DFT results

At the r²SCAN+SOC level, 1T-PtSe2 [P-3m1] (+0.75% shear strain between [11-20] and [0001]) shows a density of states within about 0.2 eV of the Fermi level of 0.143 states/eV per atom. According to PBEsol, Ge2Sn [I-4m2, #119] has a density of states within about 0.2 eV of the Fermi level of 0.069 states/eV per atom. According to mBEEF, Sn4SiGe3 [Pmm2, #25] (strained +2.25% in shear between [001] and [100]) has a density of states within about 0.2 eV of the Fermi level of 0.064 states/eV per atom. At the r²SCAN-L level, TiBiS2 [P-6m2, #187] shows a density of states within about 0.2 eV of the Fermi level of 0.324 states/eV per atom, a mean Fermi velocity of 6.328 10⁵ m/s, a spin polarisation near the Fermi level of 1.10 % and a largest spin moment on one atom of 0.679 μB. According to r2SCAN, TiMoZn4 [P4/mmm] has a density of states within about 0.2 eV of the Fermi level of 0.392 states/eV per atom, a Drude plasma energy (mean over directions) of 4.421 eV, a Drude plasma energy (in the basal plane) of 5.066 eV, a Drude plasma energy (along c) of 2.701 eV, a resistivity times mean free path, ρλ (mean over directions) of 15.74 10⁻¹⁶ Ω m² and a resistivity times mean free path, ρλ (in the basal plane) of 12.09 10⁻¹⁶ Ω m². At the AM05 level, B2 NiMn [Pm-3m, #221] shows a density of states within about 0.2 eV of the Fermi level of 0.765 states/eV per atom, a mean Fermi velocity of 3.577 10⁵ m/s, a spin polarisation near the Fermi level of -64.08 % and a largest spin moment on one atom of 3.406 μB. According to HSE03, Zr2CrN [R-3m, #166] has a density of states within about 0.2 eV of the Fermi level of 0.451 states/eV per atom, a spin polarisation near the Fermi level of 12.94 % and a largest spin moment on one atom of 4.243 μB. According to vdW-DF-cx, Ta3Ru [Immm] has a density of states within about 0.2 eV of the Fermi level of 0.556 states/eV per atom, a mean Fermi velocity of 5.071 10⁵ m/s and an energy relative to the P4/mmm structure of 26.39 meV/atom. At the r²SCAN+D3(BJ)-ATM level, TiSe2 [I41/amd, #141] shows a density of states within about 0.2 eV of the Fermi level of 0.263 states/eV per atom. At the r2SCAN level, InPd2Cu [Fm-3m] shows a density of states within about 0.2 eV of the Fermi level of 0.383 states/eV per atom and a mean Fermi velocity of 8.589 10⁵ m/s. At the r2SCAN level, Ti2ZrN3 [I4/mmm, #139] shows a density of states within about 0.2 eV of the Fermi level of 0.371 states/eV per atom, a shear modulus (Hill average) of 173.3 GPa, a Young's modulus (Hill average) of 428.5 GPa, an elastic constant C11 of 512.1 GPa, an elastic constant C12 of 199.4 GPa and an elastic constant C13 of 121.0 GPa. According to WC, MnCoRhSn [Pmmm, #47] has a density of states within about 0.2 eV of the Fermi level of 0.428 states/eV per atom, a mean Fermi velocity of 2.889 10⁵ m/s, a spin polarisation near the Fermi level of 24.41 % and a largest spin moment on one atom of 3.460 μB. According to WC, MoNi2Al [P63/mmc, #194] has a density of states within about 0.2 eV of the Fermi level of 0.926 states/eV per atom. According to HSE06+D3(BJ), 1T-TaS2 has a density of states within about 0.2 eV of the Fermi level of 0.391 states/eV per atom and a mean Fermi velocity of 6.602 10⁵ m/s. At the PBEsol level, RbCoSe2 [I-4m2, #119] shows a density of states within about 0.2 eV of the Fermi level of 0.915 states/eV per atom, a shear modulus (Hill average) of 22.39 GPa, a Young's modulus (Hill average) of 56.47 GPa, an elastic constant C11 of 84.18 GPa, an elastic constant C12 of 23.50 GPa and an elastic constant C13 of 26.98 GPa. According to LDA, TaPdTe3S [P3m1, #156] has a density of states within about 0.2 eV of the Fermi level of 0.631 states/eV per atom.